Simulation summary

According to r2SCAN meta-GGA, S at an interstitial site in Al3Sc [Pm-3m] (most stable site, S next to 5 Al, host Al displaced off the lattice sites, S taken from H2S with release of H2) (remark: not checked against measurements) has an energy of solution ΔE_sol (ZPE not included) of 2.29 eV and a ZPE-corrected solution energy of 2.20 eV. According to r2SCAN meta-GGA, an O atom (bonded to 1 Ga and 2 Zn; 3.40 Å from the defect) at an O vacancy (charge 0; the missing O was bonded to 2 In and 1 Ga; nearest metals In at 2.0 Å, In at 2.4 Å, Ga at 2.6 Å, Zn at 3.1 Å and In at 3.8 Å) in a-In–Ga–Zn–O with cation ratio In:Ga:Zn = 1:1:2 (remark: such values missed their lab check; a learned potential made the glass) has a ¹⁷O NMR quadrupolar coupling parameter C_Q of 4.46 MHz and an electric-field-gradient (EFG) asymmetry η of 0.19.